Simulation summary

Within LAK, Ga₁₂PdY₄ in Im3̄m (relaxed using the r2SCAN functional) is found to have a ⟨vF⟩ of 6.99 ×10⁵ m/s. A carbon substitutional on oxygen in LiNbO3-type LiO₃Ta was studied in hybrid DFT (HSE06), where its nearest-neighbour distance dNN of C (neighbour: O), charge +4 equals 1.29 Å, its off-centre displacement of the C atom at charge +4 equals 1.63 Å, its nearest-neighbour distance dNN of C (neighbour: Ta), charge -2 equals 1.89 Å and its off-centre displacement of the C atom at charge -2 equals 0.13 Å. Within r2SCAN-D4//ωB97X-D3(BJ), the gas-phase electron-impact dissociative ionization e + NOI → NO⁺ + I + 2e (remark: not checked against measurements) is found to have a thermochemical threshold at 0 K of 10.59 eV. Within PBE0-D3(BJ)//ωB97X-D3(BJ), the gas-phase dissociative electron attachment e⁻ + AgCl(CO) → Ag(CO)⁻ (as loosely held pieces) + Cl (remark: not checked against measurements) is found to have a thermochemical threshold at 0 K of 3.07 eV. Within ωB97M-V//ωB97X-D3(BJ), the gas-phase dissociation MoCpF2⁺ → MoF2⁺ + Cp (remark: not checked against measurements; a ground state's spin is unsure) is found to have a dissociation energy at 0 K of 5.15 eV. Cu3Ti-type Cu₃Sn (with lattice parameters ordered a < b) was studied in hybrid DFT (HSE06) (remark: not checked against measurements), where its ballistic conductance per unit area across the (001) plane equals 0.714 ×10¹⁵ S/m², its ballistic conductance per unit area across the (100) plane equals 0.733 ×10¹⁵ S/m², its ballistic conductance per unit area across the (010) plane equals 0.776 ×10¹⁵ S/m², its ballistic conductance per unit area across the (110) plane equals 0.778 ×10¹⁵ S/m², its ballistic conductance per unit area across the (101) plane equals 0.765 ×10¹⁵ S/m² and its ballistic conductance per unit area across the (011) plane equals 0.738 ×10¹⁵ S/m². Within r2SCAN-D4//ωB97X-D3(BJ), the reactant complex of the gas-phase protolysis Al(N(CH3)2)3 + CH3OH → Al(N(CH3)2)2(CH3O) + HN(CH3)2 (S = 0) (remark: not checked against measurements) is found to have a ΔH_298 with respect to the isolated reactants of -69.4 kJ mol⁻¹. Within PBEsol on HSE06 geometries, a boron substitutional on silicon adjacent to interstitial hydrogen in β-N₄Si₃ (charge -1, spin 1/2, about C1 symmetry, nucleus: N with 1 B at 1.62 Å and 2 Si at 1.73 Å, 2.35 Å from the atom with the most spin) (remark: this charge is never the stable one) is found to have a ¹⁴N isotropic hyperfine coupling constant of 5.26 MHz, a ¹⁴N anisotropic hyperfine constant b (A∥ = a + 2b) of 4.34 MHz, a ¹⁴N quadrupole coupling constant e²qQ/h of -2.15 MHz and a net unpaired spin inside the atomic Voronoi polyhedron of 0.076 electrons.